{"formula": "C₁₀H₈BrN₃O₂", "sg": "P2₁/m, no. 11", "case": "-2% (001) biaxial strain", "xc": "HSE06+D3(BJ)", "remark": "doubtful", "orientationally averaged effective hole mass (harmonic average) [m_e]": 4.303}
{"formula": "LaYO₃", "sg": "P6̄m2, no. 187", "case": "+0.8% (0001) biaxial strain", "xc": "LDA", "orientationally averaged effective hole mass (harmonic average) [m_e]": 1.544, "energy relative to the unstrained structure [meV per atom]": 1.535, "average in-plane stress (tensile positive) [GPa]": 1.708}
{"formula": "ordered Cd₀.₂Hg₀.₄Zn₀.₄S", "sg": "R3m, no. 160", "case": "at 2 GPa", "xc": "PBEsol", "orientationally averaged effective hole mass (harmonic average) [m_e]": 0.175}
{"formula": "LiAuCl₂", "sg": "R3̄m, no. 166", "xc": "PBEsol", "remark": "doubtful", "orientationally averaged effective hole mass (harmonic average) [m_e]": 0.892}
{"formula": "ordered In₀.₂Sc₀.₈N", "sg": "I4/m, no. 87", "case": "+1.5% (001) biaxial strain", "xc": "optB88-vdW", "orientationally averaged effective hole mass (harmonic average) [m_e]": 0.448}
{"formula": "Ba₂Si₃O₈", "sg": "P2₁, no. 4", "case": "+0.75% (001) biaxial strain", "xc": "PBEsol", "remark": "doubtful", "orientationally averaged effective hole mass (harmonic average) [m_e]": 4.707}
{"formula": "Na₂HgSiSe₃Te", "sg": "Cm, no. 8", "xc": "PBEsol", "orientationally averaged effective hole mass (harmonic average) [m_e]": 0.809}
{"formula": "ordered Ga₀.₈Al₀.₂P₀.₄As₀.₆", "sg": "Imm2, no. 44", "case": "+2.4% (010) biaxial strain", "xc": "r²SCAN+rVV10", "orientationally averaged effective hole mass (harmonic average) [m_e]": 0.188, "median energy of optical transitions [eV]": 4.520, "energy relative to the unstrained structure [meV per atom]": 13.16, "average in-plane stress (tensile positive) [GPa]": 3.984}
{"formula": "Be2AlGaSi2N6", "sg": "P1", "xc": "r²SCAN", "orientationally averaged effective hole mass (harmonic average) [m_e]": 0.847}
{"formula": "RbLiPbF₆", "sg": "P312, no. 149", "xc": "r²SCAN", "remark": "doubtful", "orientationally averaged effective hole mass (harmonic average) [m_e]": 5.829}
{"formula": "CuBiO₂", "sg": "Pma2, no. 28", "xc": "rev-vdW-DF2", "remark": "doubtful", "orientationally averaged effective hole mass (harmonic average) [m_e]": 1.917}
{"formula": "Pb₂SeBr₂", "sg": "R3̄m, no. 166", "case": "uniaxial ε_[11̄00] = -3.6%, ε_⊥ = 0", "xc": "rev-vdW-DF2", "orientationally averaged effective hole mass (harmonic average) [m_e]": 0.425, "energy relative to the unstrained structure [meV per atom]": 6.747, "longitudinal stress in uniaxial tension (+) or compression (−) [GPa]": -1.815}
{"formula": "C₈H₅ClN₄", "sg": "P1̄, no. 2", "case": "at 1.5 GPa", "xc": "r²SCAN+D3(BJ)", "orientationally averaged effective hole mass (harmonic average) [m_e]": 1.975}
{"formula": "CCl₂F₃I", "sg": "Cmce, no. 64", "case": "[001] axis strained uniaxially by +1.2%", "xc": "rVV10", "orientationally averaged effective hole mass (harmonic average) [m_e]": 1.291, "energy relative to the unstrained structure [meV per atom]": 0.149, "longitudinal stress in uniaxial tension (+) or compression (−) [GPa]": 0.204}
{"formula": "MgSn₃O₄", "sg": "I4mm, no. 107", "case": "shear strain of +2.4% between the [110] and [001] directions", "xc": "LDA", "orientationally averaged effective hole mass (harmonic average) [m_e]": 0.925}
{"formula": "KHS", "sg": "Pmc2₁, no. 26", "xc": "PBEsol", "remark": "doubtful", "orientationally averaged effective hole mass (harmonic average) [m_e]": 4.197}
{"formula": "ordered NaSe₀.₅S₀.₅", "sg": "P6₃mc, no. 186", "case": "+0.8% (101̄0) biaxial strain", "xc": "r²SCAN", "orientationally averaged effective hole mass (harmonic average) [m_e]": 0.838, "energy relative to the unstrained structure [meV per atom]": 0.357, "average in-plane stress (tensile positive) [GPa]": 0.376}
{"formula": "ordered PbSn₃Se₃.₅S₀.₅", "sg": "Cm, no. 8", "xc": "PBEsol", "remark": "doubtful: the gap is so narrow that the bands may be inverted", "orientationally averaged effective hole mass (harmonic average) [m_e]": 0.088}
{"formula": "C₈H₆N₂O₂S₄", "sg": "P1̄, no. 2", "case": "at 1.5 GPa", "xc": "rVV10", "orientationally averaged effective hole mass (harmonic average) [m_e]": 0.582}
{"formula": "ordered BaAu₂SnSe₀.₅S₂.₅Te", "sg": "P1, no. 1", "xc": "vdW-DF", "orientationally averaged effective hole mass (harmonic average) [m_e]": 0.661}
{"formula": "CB₄Cl₆O", "sg": "R3m, no. 160", "xc": "r²SCAN+D3(BJ)", "remark": "doubtful", "orientationally averaged effective hole mass (harmonic average) [m_e]": 6.178}
{"formula": "MgZn₅S₃Te₃", "sg": "P3m1, no. 156", "case": "uniaxial ε_[112̄0] = +1.5%, ε_⊥ = 0", "xc": "LDA", "remark": "doubtful: the gap is so narrow that the bands may be inverted", "orientationally averaged effective hole mass (harmonic average) [m_e]": 0.222}
{"formula": "Al₇As₄Sb₃", "sg": "R3, no. 146", "xc": "PBEsol", "orientationally averaged effective hole mass (harmonic average) [m_e]": 0.210}
{"formula": "Sr₆TeS₄Se", "sg": "C2/m, no. 12", "case": "at 0.5 GPa", "xc": "SCAN", "orientationally averaged effective hole mass (harmonic average) [m_e]": 0.541}